First-principles data

At the HSE06 hybrid DFT level, a Ge vacancy near the interface of GeO2 on Ge(001) (2.1 Å into the Ge from interface 1, at a site bonded to 4 Ge) (remark: one site in one model; the defect moves or rebonds away from this site; includes a wider rearrangement of the stack; not converged with the cell's size; this method missed its lab check) shows a defect level (-1/-2) above EV of a-GeO2 of 4.00 eV and a (-1/-2) charge transition level below the CBM of amorphous GeO2 of 1.19 eV.